Simulation summary

formula & case & theory & remark & result \\
\hline
reaction Rh(C2H4)2(Cp)* → Rh(cyclo[CCHCHCHCH])(C2H4)2* + H* on Rh(211) precovered with 7.9 O per nm² & simulation cell of 1.78 nm² in the surface plane & RPBE//rev-vdW-DF2 & the layer rearranges into a higher form than its reference, and a lower one may exist; an adsorbate's ring lies on the surface, and has nearly left its metal; an adsorbed state may be short-lived; the barrier may be too high, as the path starts above the reactants' lowest state; the reactant is unbound in this method, so this means little & activation barrier from the adsorbed reactant 1.52 eV \\
initially bare Si0.5Ge0.5(100), with buckled dimers (p(2×2)), after adsorbing 13.1 O per nm² & 1.23 nm² cell & r2SCAN+rVV10 & a rebuilt layer, which a real surface needn't reach; one random arrangement of the alloy & mean Bader charge before the modification (surface Ge bonded to 1 O of the added atoms) -0.13 e; mean Bader charge after the modification (surface Ge bonded to 1 O of the added atoms) 0.65 e; mean length of the intact back bonds to Ge before the modification (surface Ge bonded to 1 O of the added atoms) 2.491 Å; mean length of the intact back bonds to Ge after the modification (surface Ge bonded to 1 O of the added atoms) 2.519 Å \\
the aqueous cleavage of the Sn-N bond of SnF3-NHSn(OH)3 (a cluster model of the oxidised surface of a nitride of Sn) by HF & 3 further explicit waters, etchant at 1 mol/L, a path on which the metal first binds the new group & r2SCAN-D4/SMD//B3LYP-D4 & this method missed its lab check; no saddle was found, so a constrained structure stands in for it; includes the metal's uptake of water; the metal may hold too few waters; forms with a further bridge, which can be much lower, were left out & Gibbs energy of the second transition state relative to the separated reactants (Sn-N breaks, 25 °C) -108.7 kJ/mol \\
gas-phase protolysis Pt(CH3O)(CH3)2Cp + CH3OH → Pt(CH3O)2(CH3)Cp + CH4 & - & transition-state theory with Eckart tunneling on ωB97M-V//ωB97X-D3(BJ) & this method missed its lab check on rates; part of the path wasn't followed, so the barrier may be higher & log10 of the reaction probability per collision (100 °C, high-pressure limit) -28.0; log10 of the reaction probability per collision (200 °C, high-pressure limit) -23.3; log10 of the reaction probability per collision (300 °C, high-pressure limit) -20.2; log10 of the reaction probability per collision (400 °C, high-pressure limit) -17.9 \\
single aluminum adatom at a close-packed step of Ta(110) & - & r2SCAN+rVV10 & this method missed its lab check on barriers; the slab's magnetism may be an artefact & hopping barrier along the step's foot 0.397 eV \\
gas-phase dissociative ionization e⁻ + SbCl3(NMe3) → SbCl2(NMe3) + Cl⁺ + 2 e⁻ & - & CCSD(T)//ωB97X-D3(BJ) & not checked against measurements & thermochemical threshold energy at 0 K 16.40 eV \\
(110)-oriented silicon in which every top surface atom carries one H atom & etch step (*Si)(*SiH)2Si(OH) + H2O(g) + NH3(g) → (*SiH)2Si(OH)2 + *SiH + NH3(g) (H2O breaking the Si-Si back bond, with NH3 as the proton's relay), periodic slab with a lateral area of 1.25 nm² & RPBE//r2SCAN+rVV10 & r2SCAN+rVV10 missed its lab check on barriers; a higher saddle may lie on the way; the saddle covers only a later part of the step; the saddle covers only part of the step & reverse barrier (from the adsorbed products) 1.71 eV \\
amorphous InGaZnO4 with 6.9 OH per nm² & band of the antisymmetric Ga-O stretch of O bonded to three Ga and Zn (mixed with the Zn-O stretch of O bonded to three Ga and Zn; one mode per cell) at the reacting site before the step O-GaMe2* + H2O → O-GaMe(OH)* + CH4 (earlier: GaMe3 binds at O-H and loses Me as CH4), 1.2 nm² cell & r2SCAN+rVV10 & one small patch, and a learned potential made the glass; less sure, as it couples to atoms that were held & share of the named motion in the band 42 % \\